First-principles data

At the r²SCAN level, Ti₆TaCo₅ (Immm, no. 71) (remark: doubtful) shows a B_0 of 151 GPa.
At the PBEsol level, a neutral O monovacancy (site 6 of 6) in CuGaSn₃O₈ (Cm, no. 8) (supercell size: 26 atoms, reference: pure elements) shows an energy of formation of 3.66 eV.
According to PBEsol, La2NiPtO6 (C2/m) (remark: not the ground state) has a largest local magnetic moment (spin contribution) of 1.436 μB.
According to PBEsol, NiAuSn₆ (C2/m, no. 12) (remark: doubtful) has a density of electronic states g(E) within roughly 0.4 eV on either side of the Fermi level of 0.462 states/eV per atom.
According to r2SCAN+rVV10, a sheet of La2PbI2 (P-3m1) (1 layer) has a m_e* of 0.29 m₀.
According to r2SCAN+D3(BJ)+SOC, a neutral Hf antisite on the Al site (site 2 of 4) in Sc₃HfAl₈ (Cm, no. 8) (supercell size: 36 atoms, reference: pure elements) (remark: doubtful: it includes the strain energy of another functional's geometry) has an energy of formation of 1.76 eV.
At the r²SCAN level, Ti₃MoCu₂ (P4/mmm, no. 123) shows an elastic stiffness constant C33 of 169.0 GPa, an elastic stiffness constant C44 of 42.98 GPa, a Poisson's ratio (Hill) of 0.371, an aggregate compressional wave velocity V_P of 5.448 km/s, a transverse elastic wave velocity in the polycrystal of 2.464 km/s and an elastic Debye temperature θ_D of 336.9 K.
According to PBEsol+D3(BJ), the Sr₂SiO₄ (001) surface (Fddd, no. 70) (16.1 Å thin film) has an E_vac − E_CBM of 2.31 eV.
According to r²SCAN, Te-site Sb (3-fold site) in BaYAgTe₃ (Cmcm, no. 63) (site fraction 1/18) (remark: doubtful) has a substitutional energy of 2.02 eV.
According to PBEsol+D3(BJ), Sr2BiSbO6 (R3) has a formation energy from the elements of -2.19 eV atom⁻¹.
At the evGW0@r2SCAN level, O-site P (site 2 of 3) in CsLi₂H₃O₃ (P2₁/m, no. 11) (dopant: P, 16.7%) (remark: doubtful) shows a calculated max. energy gap near E_F of 3.210 eV.
At the SevenNet-0 (machine-learned potential) level, the NiAs-type CoSb (112̄0) surface (5.7 Å thin film) shows an E_surf of 1.25 J/m².
According to SevenNet-0 (machine-learned potential), LaPbO (P4/nmm, no. 129) has a B_0 of 51 GPa.
At the PBEsol level, MgZnSi2O6 (C2/c) shows a volume per atom of 10.9 Å³/atom.
At the PBEsol level, N-site O in Ti₃GaN₂ (P6₃/mmc, no. 194) (site fraction 1/16) shows a density of electronic states g(E) within roughly 0.4 eV on either side of the Fermi level of 0.477 states/eV per atom.
According to HSE06, the ScRuNiSi₂ (100) surface (I4̄m2, no. 119) (7.7 Å thin film) has a density of electronic states g(E) within roughly 0.2 eV on either side of the Fermi level of 0.421 states/eV per atom.
According to LDA, a neutral Rh monovacancy in Sc₂RhZn (Fm3̄m, no. 225) (32-atom supercell) has a density of electronic states g(E) within roughly 0.4 eV on either side of the Fermi level of 0.670 states/eV per atom.
At the PBEsol level, a slab model of the (101) surface of Nb₂Cu (around 8 angstroms thick, outermost copper swapped out for lithium) shows an E_vac − E_F of 3.30 eV.
According to HISS, the ordered BaS₀.₂₅Se₀.₇₅ (112̄0) surface (R3̄m, no. 166) (6.9 Å thin film) (remark: doubtful: it includes the strain energy of another functional's geometry) has an E_surf of 0.74 J/m².
At the MS-B86bl level, a neutral Sn-on-S antisite (site 5 of 9) in Sn8Ge2S9Se (P1) (40-atom cell, from the pure elements) (remark: doubtful: it includes the strain energy of another functional's geometry) shows an energy of formation of 1.81 eV.
At the N12-SX level, the CdGeO₃ (001) surface (C2/c, no. 15) (10.5 Å thin film) shows a calculated direct band gap of 3.153 eV.
At the PBEsol+DMFT level, a neutral V vacancy in Hf2NbVN4 (Cm) (32-atom cell) shows a largest paramagnetic-state d-shell local moment at long times of 0.494 μB and a largest unscreened (instantaneous) d-shell local moment of 1.791 μB.
At the HSE06 level, a neutral interstitial Cu atom in AuAgF₆ (P312, no. 149) (supercell size: 24 atoms, reference: pure elements) (remark: doubtful: it includes the strain energy of another functional's geometry) shows an energy of formation of -2.98 eV.
According to BEEF-vdW, the AgInS₂ (100) surface (Pmn2₁, no. 31) (6.2 Å thin film) (remark: doubtful: it includes the strain energy of another functional's geometry) has an E_surf of 0.33 J/m².
According to N12, Tl-site In in Ba₂TlNbO₆ (I4/m, no. 87) (site fraction 1/4) (remark: doubtful: it includes the strain energy of another functional's geometry) has a substitutional energy of -2.57 eV.
According to PBEsol, the HfZrBiSb (112̄0) surface (P3̄m1, no. 164) (4.1 Å thin film) (remark: doubtful) has an E_vac − E_F of 4.48 eV.
According to r²SCAN, a slab model of the (100) surface of Li₅CuO₄ (roughly 10 angstroms thick, using the ordered phase's crystallographic axes) has an E_vac − E_CBM of 3.05 eV.
At the r2SCAN+D4 level, a 2D form of In₂Ga₆Se₇S (Cm, no. 8) (2 ML) shows a calculated band gap E_g of 1.89 eV.
According to r2SCAN+rVV10, a neutral Fe monovacancy in Sr₂RuFeO₆ (C2/m, no. 12) (supercell size: 40 atoms, reference: pure elements) (remark: doubtful: it includes the strain energy of another functional's geometry) has an energy of formation of 6.01 eV.
According to HSE06, KMgSbBr₅Cl (P1, no. 1) has a formation energy from the elements of -1.36 eV atom⁻¹.
At the r²SCAN level, Nb₂Cr₃C₂ (C2/m, no. 12) shows a mean nearest-neighbour (NN) distance of niobium for a coordination number of 2 of 2.378 Å.
At the rSCAN level, Al₃AsSb₂ (P6₃mc, no. 186) (remark: doubtful: it includes the strain energy of another functional's geometry) shows a formation energy from the elements of -0.35 eV atom⁻¹.